DFT results

Crystal & Symmetry & System & Functional & Remark & Result \\
\hline
4H-SiC & P6$_3$mc & Ti$_{Si}$–V$_{Si}$ center, 4H polytype, charge -2, spin 1, on the hexagonal site of Si and the quasi-cubic site of Si, about Cs symmetry, nucleus: C with 3 Si at 1.83 Å, with the most spin, mean of 2 alike & r2SCAN on HSE06 geometries & in a test radical the isotropic part was over 25% off the all-electron value & isotropic ¹³C hyperfine coupling constant 78.6 MHz; dipolar ¹³C hyperfine coupling constant T (A∥ = a$_{iso}$ + 2T) 24.1 MHz \\
cubic C & Fd$\bar{3}$m & N$_{C}$–H$_{i}$ center, charge +1, spin 1/2, about C3v symmetry, nucleus: C with 4 C at 1.53 to 1.56 Å, 2.53 Å from the atom with the most spin, mean of 6 alike & hybrid DFT (HSE06) & - & isotropic ¹³C hyperfine coupling constant 6.51 MHz; dipolar ¹³C hyperfine coupling constant T (A∥ = a$_{iso}$ + 2T) 1.03 MHz; N↑ − N↓ in the atom's Voronoi cell 0.006 electrons; net s-electron spin within the atom's projector augmented-wave sphere 0.001 electrons; net p-electron spin within the atom's projector augmented-wave sphere 0.003 electrons \\